formula; space group; case; method; remark; result
gaseous SnH(OMe)3⁺; -; doublet, cation of: hydridotrimethoxotin; ωB97X-D3(BJ); -; "center-to-ligand Sn-H separation 1.675 angstrom; smallest tin–oxygen internuclear separation (central atom to ligand) 1.904 angstrom; maximum centre-to-ligand Sn–O distance 2.201 angstrom; θ_min(H–Sn–O) 99 deg; largest H–Sn–O bond angle 126 deg; smallest ∠(O–Sn–O) 96 deg"
gaseous CoH2Cl; -; name: chlorodihydridocobalt; ωB97M-V without VV10//ωB97X-D3(BJ); "a ground state's spin is unsure; a species has a lower, rearranged form"; dipole moment 3.46 D
wurtzite zinc monoxide; P6_3mc, hexagonal; defect pair of Cu incorporated on the Zn sublattice and a missing Zn atom, charge 0, spin 3/2, about C1 symmetry, nucleus: O with 1 Cu at 1.94 Å and 3 Zn at 1.94 to 2.01 Å, 1.94 Å from the atom with the most spin; HSE06; sensitive to the k-mesh; "a_iso(¹⁷O) -3.41 MHz; anisotropic part b of the ¹⁷O hyperfine interaction (A∥ = a_iso + 2b) 2.16 MHz; N↑ − N↓ in the atom's Voronoi cell 0.068 electrons; integrated s spin density inside the atomic PAW sphere 0.002 electrons; p-orbital spin population in the atom's PAW sphere 0.061 electrons"
the gas-phase silylation Rh(EtCp)(CO)2 + SiH4 → Rh(SiH3)(CO)2 + EtCpH; -; EtCpH: 1-ethylcyclopentadiene; ωB97X-D3(BJ); -; "distance between the newly bonded Rh and Si atoms in the first product 2.29 angstrom; MBO of the newly formed Rh–Si bond in product 1 1.06; Hirshfeld partial charge on the Rh atom of the first product 0.07 e; new H–C bond length in the second product 1.11 angstrom; Mayer's bond order for the new hydrogen-carbon bond in the second-listed product 0.92"
amorphous oxide with a metal composition of In:Ga:Zn = 4:2:3; -; "Zn atom (neighbours O at 1.99, 2.00 and 2.02 Å; H at 1.57 Å; nearest metal In at 3.06 Å; 1.57 Å from the defect) at interstitial H (charge -1; as H on metal; nearest metals Zn at 1.6 Å, In at 2.1 Å, In at 2.9 Å, In at 3.0 Å and In at 3.1 Å)"; r²SCAN ΔSCF; "not checked against measurements; a learned potential made the glass; usually not the lowest form at this charge; without the cell's charged background, about 0.2 eV higher per unit of positive charge"; Zn 2p BE shift vs. mean Zn BE of the defect-free film 0.11 eV
self-trapped holes (a peroxide at charge +2) in amorphous In-Zn oxide (In:Zn = 1:1); -; on atoms within a few Å of an O site at the top of the valence band, originally bonded to Zn at 1.91 Å, Zn at 1.95 Å, In at 2.09 Å; DD-PBE0; "a learned potential made the glass; not checked against measurements, and a related check on crystals missed; one site in one model"; "E_CBM - E(2+/0) 1.77 eV; E(2+/0) - E_VBM 0.90 eV"
gaseous Pt(CO)2(CNMe); -; name: dicarbonyl(methyl isocyanide)platinum; ωB97M-V//ωB97X-D3(BJ); -; "C 2p AO contribution to the excess-electron MO (optimized anion) 65 %; O 2p AO contribution to the excess-electron MO (optimized anion) 10 %; N 2p AO contribution to the excess-electron MO (optimized anion) 8 %; portion of the geometry-optimised anion's extra-electron orbital falling outside the shells occupied in the free atoms 11 %; r_rms (added-electron orbital, anion at its optimized geometry) 2.5 angstrom"
native oxide of Co metal (wurtzite CoO(0001) model, 5.7 bridging OH groups per nm²); -; acetylacetone (enol) adsorbed, 1.40 nm² cell; HSE06-D3(BJ)//r²SCAN+rVV10; not checked against measurements; ΔE_ads for the molecularly adsorbed state (negative = stable) -0.72 eV
isolated Cr⁰–Cu⁰ atom pair; -; lowest electronic state found, classical scattering by the repulsive part of the potential, Cr striking Cu at rest, by laboratory energy; scalar-relativistic r²SCAN; not checked against measurements; "S_n at 182 eV 291 eV Å²; S_n at 545 eV 531 eV Å²; S_n at 1818 eV 942 eV Å²; S_n at 5455 eV 1490 eV Å²"
bare Ge(100), with buckled dimers (p(2×2)); -; B2H6 adsorbed, 1.28 nm² cell; r²SCAN+rVV10; -; shortest distance from the molecule's H to the surface's Ge 2.10 angstrom
alpha-Al2O3; R-3c; Rh on Al's site, with the pure elements as reservoirs; r²SCAN with HSE06 band edges; not checked against measurements; "defect formation energy at mid-gap 6.64 eV; preferred defect charge q with the electron chemical potential at mid-gap 0.00 e"
cubic diindium trioxide; -; defect pair of Si incorporated on the In sublattice and an O self-interstitial, charge 0, spin 1/2, on the In site with 6 O at a mean 2.19 Å, about C1 symmetry, nucleus: O with 4 In at 2.14 to 2.28 Å, 2.6 Å from the atom with the most spin; r²SCAN on HSE06 geometries; this charge is never the stable one; "e²qQ/h for ¹⁷O 1.91 MHz; N↑ − N↓ in the atom's Voronoi cell 0.034 electrons"
monoclinic hafnium(IV) oxide; P2_1/c, monoclinic; Cr incorporated on the Hf sublattice, net spin 3 μB at charge -1 and 4 μB at charge -2; r2SCAN; "one vibration describes it poorly; from an extrapolated curve; such values missed their lab check"; Huang–Rhys factor on the q = -2 potential energy surface, starting from the q = -1 structure 44
magnesium monoxide; Fm-3m, cubic; P incorporated on the O sublattice, net spin 2 μB at charge +1 and 1 μB at charge 0; HISS + one-dimensional multiphonon theory with HSE06 coupling; "the carrier changes its orbital on the way; from an extrapolated curve; such values missed their lab check badly, and real capture can be far faster"; σ_p (direct multiphonon, 300 K, q = 0) 2.1e-20 cm²
gas-phase reaction TiH4 + H2S → TiH3(SH) + H2; -; -; ωB97M(2)//PBE0-D3(BJ); not checked against measurements; molar enthalpy of reaction, Δ_rH_m, at 298 K -147.6 kJ mol⁻¹
a shorted capacitor of wurtzite Al0.67Sc0.33N (0001) between N-ended VN(111) electrodes; -; 8 cation planes thick, ordered alloy with zigzag chains of the rarer cation, rock-salt VN strained to fit the film, abrupt single-domain model; spin-polarized r²SCAN+rVV10 on geometries relaxed without spin; "the same calculation in HSE06 missed its lab check; an electrode reconstructed; sensitive to spin"; "Schottky barrier for electrons Φ_Bn (P away from the contact) 2.31 eV; electron Schottky barrier height with polarization pointing toward the interface 2.33 eV; hole barrier height for polarization directed away from the interface 0.88 eV; φ_Bp at the interface where P points from the film into the electrode 0.86 eV"
moly disilicide; -; (3 2 -1)-oriented surface, C11b structure, unreconstructed, vicinal to (110), third lowest-energy edge termination in PBEsol at midway chemical potentials, whose least coordinated atom is Mo with 5 neighbours, with 1 fewer Si atom per period than the crystal and its terraces would have; r²SCAN+rVV10 on rescaled PBEsol geometries; not checked against measurements; surface formation energy (chemical potentials midway between the pure elements' limits) 3.06 J/m²
solid Ga(C4H11N)(Me)Cl2 (C4H11N has SMILES CC(C)(C)N); -; molecular crystal, space group P212121, 4 formula units per primitive cell, hypothetical packing copied from the Al analogue; rev-vdW-DF2; -; "mass density 1.600 g/cc; shortest of the three unit-cell edge lengths 6.190 angstrom; second-largest lattice constant 10.145 angstrom; max(a, b, c) 15.122 angstrom; lowest zone-center optical phonon frequency 23 cm^-1"
In(EtCp) adsorbed on α-cristobalite SiO2(101) with 4.9 single silanols per nm²; -; coverage 0.61 per nm², intact; rev-vdW-DF2//r²SCAN+rVV10; the same calculation in r2SCAN+rVV10 missed its lab check; adsorption energy (negative if bound) -0.68 eV
isolated Ag⁰–Hg⁰ atom pair; -; lowest electronic state found, spin-unrestricted; scalar-relativistic PBE0; unlike r2SCAN's; excess of α over β electrons at an interatomic distance of 0.5 Å 3
SiIN(CH3)2* → SiN(CH3)2* + I* on the Si-terminated TaSi2(10-12) surface; -; -; harmonic transition-state theory on optB88-vdW//rev-vdW-DF2; "the same calculation in rev-vdW-DF2 missed its lab check on barriers; the surface itself rearranges"; base-10 logarithm of the per-site reverse rate constant in s⁻¹ at 300 °C and unit coverages 4.8
Hf–NH bond cleavage in adsorbed Hf(NH), giving Hf* + NH*, on Hf/N-terminated HfN(100); -; -; harmonic transition-state theory on r²SCAN+rVV10//rev-vdW-DF2; "the same calculation in rev-vdW-DF2 missed its lab check on barriers; the program warned about an electronic state"; "log10 of the forward rate coefficient in s⁻¹ at 200 °C -11.3; log10 of the forward rate coefficient in s⁻¹ at 300 °C -7.2; log10 of the forward rate coefficient in s⁻¹ at 400 °C -4.3; base-10 logarithm of the per-site reverse rate constant in s⁻¹ at 300 °C and unit coverages 10.0"
N dopant on the O site at the 180° (100) domain wall in orthorhombic Pca2_1 HfO2; -; with the tetragonal pattern reversed and the polar layers in register, charge -1, defect at (0.25, 0.25, 0.25) of the non-polar parent's cell, 4-fold O site, one defect per 51 Å² of wall; r²SCAN+rVV10; "not checked against measurements; uncorrected for its images' field, which can attract the wall"; "E_b to the domain wall (positive if attractive) -0.007 eV; defect energy offset between the two domains, magnitude 0.001 eV"
amorphous SiBCN network in which 8% of the atoms are hydrogen (simulation cell Si28B24N54C8H10); -; reaction Si-N + H2O → Si-OH + H-N of one molecule with one Si-N bond, at one 1.84 Å bond picked for a low transition state, with the attacked Si bonded to 4 N, and the leaving N to 3 Si at angles of 108° and 129° to the bond; r²SCAN+rVV10; "this method missed its lab check on reaction energies; the glass is a bond-switching model; this glass's gap and easiest reactions may be those of defects"; "Gibbs energy of reaction Δ_rG (25 °C, all partial pressures 1 bar) -1.57 eV; Gibbs energy of reaction Δ_rG (400 °C, all partial pressures 1 bar) -0.94 eV; Gibbs energy of reaction Δ_rG (900 °C, all partial pressures 1 bar) -0.14 eV"
HCl adsorbed on the clean β-Si3N4(0001) surface; -; coverage 0.67 per nm², reacted: split into Cl (on Si) and H (on N), 1 Cl-H bond opened; RPBE-D3//r²SCAN+rVV10; "not checked against measurements; the surface is metastable, as it has a lower form; other products may be lower"; ΔE_ads, reactive, from the gas phase (exothermic < 0) -3.26 eV
diamond cubic elemental silicon; -; defect pair of a substitutional Sn impurity and a H interstitial, charge -1, atom: Si with 1 H at 1.62 Å, 3 Si at 2.34 Å and 1 Sn at 2.70 Å, 1.6 Å from the defect; HSE06 ΔSCF on r²SCAN geometries; "such values missed their lab check; one k-point can split like atoms by about 0.3 eV; the frozen core may make Si's shifts 10 to 20% too large; it gave Si-H's shift the wrong sign"; Si 2p binding energy shift with respect to the pristine bulk -0.52 eV
Lu5NiPb3 intermetallic; P6_3/mcm, hexagonal; r2SCAN structure; r2SCAN; -; "ρλ along the a axis at constant λ 30.4 ×10⁻¹⁶ Ω m²; (ρ₀λ)_c, constant mean free path 16.3 ×10⁻¹⁶ Ω m²; constant-mean-free-path ρλ (harmonic mean over the three principal axes) 23.6 ×10⁻¹⁶ Ω m²"
aqueous conversion of [Ce(H2O)8]³⁺ (square antiprismatic, doublet) to [Ce(H2O)7]³⁺ (capped octahedral, doublet); -; balanced by liquid water; r²SCAN-D4/SMD//B3LYP-D4 with no outer waters; "not checked against measurements; Ce's f orbital was held fixed, which can move it by several kJ/mol"; standard ΔG at 25 °C 14.4 kJ mol⁻¹
one Li atom on free-standing monolayer 1H-MoS2 with a 21.8° tilt boundary of pentagons and heptagons, with S-S bonds; -; -; r²SCAN+rVV10; not checked against measurements; through-sheet diffusion barrier from where the atom lands 1.15 eV
zinc-blende GaAs; F-43m; interstitial C, charge 0, spin 1, about Cs symmetry, nucleus: As with 4 Ga at 2.42 to 2.46 Å, 4.91 Å from the atom with the most spin, mean of 2 alike; DD-PBE0 on HSE06 geometries; -; "quadrupole coupling constant e²qQ/h of ⁷⁵As 15.6 MHz; N↑ − N↓ in the atom's Voronoi cell 0.032 electrons"
MoCl3* → MoCl2* + Cl* on the Mo/N-terminated β-Mo2N(001) surface; -; -; rev-vdW-DF2; -; "r(Mo···Cl) of the scissile bond in the transition structure 3.16 angstrom; ν_imag of the transition state (magnitude, slab frozen) 30 cm^-1; net adsorbate charge at the transition state from Bader analysis -1.07 e; ΔZPE‡ (forward) 0.00 eV"
conversion of HF and SiH(OH)(PH2)(SiH3) to SiF(OH)(PH2)(SiH3) and H2 in an aqueous medium; -; undissociated molecules at 1 mol/L in pure water, no explicit solvent; ωB97M-V/SMD//B3LYP-D4; "checked against only a few measurements; the continuum hydrates HF too weakly"; "reaction Gibbs energy Δ_rG at 25 °C -114.3 kJ mol⁻¹; Δ_rE (electronic) -110.0 kJ mol⁻¹"